{"formula": "CdSe2Te2Zn3", "sg": "No. 25", "case": "v_Zn^0 defect (next to 4 Se), 32-atom cell, chemical potentials of the pure elements", "xc": "optPBE-vdW", "remark": "doubtful: it includes the strain energy of another functional's geometry", "formation energy [eV]": 2.54}
{"formula": "AlGaN5Sc3", "sg": "No. 44", "xc": "HSE06", "theoretical bandgap [eV]": 1.81}
{"formula": "AlN8Sc5Y2", "sg": "No. 12", "case": "P_N defect (next to 4 Sc and 2 Y), 1 in every 16 substituted", "xc": "revPBE0", "theoretical largest energy gap near the Fermi level [eV]": 1.599, "theoretical E_gap (HOMO-LUMO) [eV]": 1.599}
{"formula": "ScNi3Ga2", "sg": "P63/mmc", "case": "(10-10) surface, 10.5 Å film", "xc": "MACE-MPA-0 (machine-learned potential)", "surface energy [J m-2]": 1.65}
{"formula": "Ag4Se5Te (110) surface", "sg": "No. 87", "case": "6.2 Å thick layer", "xc": "PBEsol", "surface energy [J m-2]": 0.51}
{"formula": "Ba2S4V", "sg": "No. 11", "xc": "r2SCAN", "formation enthalpy [eV/atom]": -1.90}
{"formula": "Cd3Hg3S5Te", "sg": "No. 8", "xc": "r2SCAN", "theoretical largest energy gap near the Fermi level [eV]": 0.508, "theoretical E_gap (HOMO-LUMO) [eV]": 0.508}
{"formula": "MgSi2SrZn2 (11-20) surface", "sg": "No. 164", "case": "8.4 Å thick layer", "xc": "HSE06", "remark": "doubtful", "theoretical Eg (direct) [eV]": 0.892}
{"formula": "S2Sc2Se (100) surface", "sg": "No. 71", "case": "7.4 Å thick layer", "xc": "HSE12s", "remark": "doubtful: it includes the strain energy of another functional's geometry", "surface energy [J m-2]": 1.00}
{"formula": "Al3Cu8", "sg": "No. 12", "xc": "PBEsol", "formation enthalpy [eV/atom]": -0.21}
{"formula": "delafossite CuLaO2", "sg": "No. 166", "case": "Eu_La defect, x_Eu = 12.5%", "xc": "HSE06", "theoretical E_gap (HOMO-LUMO) [eV]": 2.375, "net magnetic moment of the simulation cell (spin only) [Bohr magnetons]": 6, "largest on-site spin moment [Bohr magnetons]": 5.999}
{"formula": "NiP2 (nickel diphosphide)", "sg": "No. 58", "case": "Co_Ni defect, 1 in every 8 substituted", "xc": "BLYP", "D(E) averaged from about 0.4 eV below to about 0.4 eV above EF [states/eV per atom]": 0.216}
{"formula": "Cd3Se2Te3Zn2 (11-20) surface", "sg": "No. 160", "case": "8.7 Å thick layer", "xc": "MACE-MPA-0 (machine-learned potential)", "surface energy [J m-2]": 0.20}
{"formula": "AgHfZr (100) surface", "sg": "No. 129", "case": "7.7 Å thick layer", "xc": "r2SCAN", "D(E) averaged from about 0.2 eV below to about 0.2 eV above EF [states/eV per atom]": 0.805}
{"formula": "Nb6WPt", "sg": "I4/mmm", "case": "(100) surface, 11.4 Å film", "xc": "SOGGA", "remark": "doubtful: it includes the strain energy of another functional's geometry", "surface energy [J m-2]": 2.69}
{"formula": "Ca3WN3", "sg": "P63/m", "case": "(0001) surface, 10.0 Å film", "xc": "LDA", "E_vac − EF [eV]": 2.21}
{"formula": "AuLa2Pt2 (101) surface", "sg": "No. 127", "case": "12.1 Å thick layer", "xc": "PBEsol", "E_vac − EF [eV]": 2.84}
{"formula": "Be2Pr2GeO7", "sg": "P-421m", "xc": "PBEsol", "remark": "not the ground state", "largest on-site spin moment [Bohr magnetons]": 1.885}
{"formula": "CdCN2 (cadmium carbodiimide)", "sg": "No. 166", "case": "Sb_Cd defect, 1 in every 8 substituted", "xc": "HSE06", "theoretical largest energy gap near the Fermi level [eV]": 2.449, "theoretical E_gap (HOMO-LUMO) [eV]": 0.000}
{"formula": "Se5SiY5", "sg": "No. 2", "case": "Se_i^0 defect, 33-atom cell, chemical potentials of the pure elements", "xc": "LDA", "remark": "doubtful: it includes the strain energy of another functional's geometry", "formation energy [eV]": 0.18}
{"formula": "B4Co3Fe5", "sg": "No. 8", "case": "Zn_Fe defect (site 4 of 5), 1 in every 15 substituted", "xc": "r2SCAN", "lattice parameter a [angstrom]": 7.120, "b-axis lattice constant [angstrom]": 4.204, "lattice parameter c [angstrom]": 7.191, "doped-site bond distance d_avg, averaged over the 15 nearest neighbours [angstrom]": 2.519, "volume change per atom [%]": 0.531}
{"formula": "K2Se5 (dipotassium pentaselenide)", "sg": "No. 12", "xc": "PBEsol", "formation enthalpy [eV/atom]": -0.59}
{"formula": "BaGa3Mg", "sg": "No. 119", "case": "Ba_Mg^0 defect, 25-atom cell, chemical potentials of the pure elements", "xc": "WC", "remark": "doubtful: it includes the strain energy of another functional's geometry", "formation energy [eV]": 1.30}
{"formula": "AlMnPd6", "sg": "No. 123", "case": "C_i^0 defect, supercell of 32 atoms", "xc": "r2SCAN", "D(E) averaged from about 0.4 eV below to about 0.4 eV above EF [states/eV per atom]": 0.652, "spin polarisation near the Fermi level [%]": 0.71, "net magnetic moment of the simulation cell (spin only) [Bohr magnetons]": 17.41, "largest on-site spin moment [Bohr magnetons]": 4.220}